When C on Si's site near the interface of nitrided SiO2 on the polar faces of 4H-SiC (1.1 Å into the 4H-SiC from interface 2, the C face, (000-1), of 4H-SiC against nitrided SiO2, at a site bonded to 2 C + 2 N) is calculated with TASK (remark: one site in one model; one charge is only metastable; the same calculation in HSE06 missed its lab check), the -2/-3 trap level above the valence band edge of 4H-SiC is 3.58 eV.